With r²SCAN, we obtain for MgMnPt4Au2N2 (space group I4/mmm) (remark: not the ground state) a lowest optical phonon at the zone centre (negative if imaginary) of 30.04 cm⁻¹.

With HSE06+BSE, we obtain for silicon dioxide (space group Ibam) a binding energy of the lowest direct exciton of 1.156 eV and a refractive index at 589 nm with excitons of 1.593. Experimentally, SiO2 (phase not stated) has a refractive index of 1.55 (average index). Experimentally, SiO2 (α-quartz, P3121) has an exciton binding energy of 0.6 eV (single crystal, approximate, absorption edge minus first exciton peak).

With HSE06, we obtain for As1 Ca1 H1 (space group P2$_{1}$/m) a volume of 19.2 Å³/atom.

With HSE06, we obtain for As4 B3 Sc1 (space group P$\bar{4}$m2) a theoretical band gap of 0.00 eV.